First-principles data

PET-OMAD-S (machine-learned potential) gives BiIn5Sb4 [I-4m2, no. 119] a shear modulus (Hill average) of 20.82 GPa, a Young's modulus (Hill average) of 53.80 GPa, an elastic constant C11 of 75.40 GPa, an elastic constant C12 of 20.94 GPa, an elastic constant C13 of 34.04 GPa and an elastic constant C33 of 59.01 GPa.

GW (G0W0 from PBE) gives Mo2S3Te5W2 [Pm, no. 6] (+1.5% [100] uniaxial strain) a calculated band gap of 1.0 eV.

DFT-PBEsol predicts that lithium aluminum selenide (LiAlSe2) [Pna21, no. 33] has a formation energy of -1.1 eV per atom.

DFT (LDA) predicts that HgK4P2 [R-3m, no. 166] has an electron effective mass of 0.28 electron masses.